one HF molecule on free-standing monolayer h-BN with a divacancy, dissociated and chemisorbed by HSE06-D3(BJ) on r2SCAN+rVV10 geometries (remark: bonds of the sheet break open; one such state, which may not be the lowest) => calculated occupied–unoccupied gap at the Brillouin-zone centre (70-atom periodic sheet) 4.57 eV
solid Ti(C15H27NSi)(C4H6) (C15H27NSi has SMILES Cc1c(C)c(C)[c-]([Si](C)(C)[N-]C(C)(C)C)c1C, C4H6 has SMILES C=CC=C), molecular crystal, space group P212121, 4 formula units per primitive cell, an ordered model of a disordered crystal by r2SCAN+rVV10//rev-vdW-DF2 (remark: the same calculation in rev-vdW-DF2 missed its lab check on differences between like compounds) => static-lattice sublimation energy 129.7 kJ mol⁻¹, approximate solid-to-gas enthalpy change at 298 K (static energy change − 2RT) 124.7 kJ mol⁻¹
reactant complex for HfCl4 + Si(OH)(OSiH3)3 → Hf(OSi(OSiH3)3)Cl3 + HCl in the gas phase, singlet; second reactant: a molecular model of a lone silanol; surface modeled: silica by ωB97X-D3(BJ) => Hf-Cl internuclear distance for the bond broken in going from reactants to products 2.43 angstrom, Hf-Cl MBO (bond broken on reaction) 0.94, H-O internuclear distance for the bond broken in going from reactants to products 0.97 angstrom, H-O MBO (bond broken on reaction) 0.89, d(Hf–O) for the bond formed by the reaction 2.35 angstrom, Mayer bond index of the Hf-O bond that the reaction creates 0.33
gas-phase reaction Ti(OEt)4 + NH3 → Ti(NH2)(OEt)3 + EtOH by transition-state theory on r2SCAN-D4//PBE0-D3(BJ) (remark: not checked against measurements; the saddle lies below the separated products; the barrier from the reactants' complex may be much higher) => log10 of the pseudo-first-order rate coefficient (s⁻¹) at 200 °C under 100 Pa of the co-reactant -3.4, log10 of the pseudo-first-order rate coefficient (s⁻¹) at 300 °C under 100 Pa of the co-reactant -2.4, log10 of the pseudo-first-order rate coefficient (s⁻¹) at 400 °C under 100 Pa of the co-reactant -1.6